{"compound": "Cu", "space_group": "Fm-3m", "system": "Au impurity on the (111) surface, substitutional Au on a first-layer Cu site at the terrace center, unreconstructed (557) with {100}-microfaceted (A) steps, terrace width 12.4 Å, Au spacing 7.6 Å parallel to the step", "method": "PBEsol", "remark": "converged only to about 0.04 eV", "change in work function (Φ − Φ_clean) [eV]": 0.05}
{"compound": "Co", "space_group": "Fm-3m", "system": "Ag impurity on the (111) surface, Ag dopant occupying a surface Co lattice site at the step foot, one dopant per 7.3 Å step length, non-reconstructed (332) vicinal slab, 11.3 Å terraces, close-packed B-step with a triangular microfacet", "method": "PBEsol", "remark": "converged only to about 0.04 eV", "change in work function (Φ − Φ_clean) [eV]": 0.03}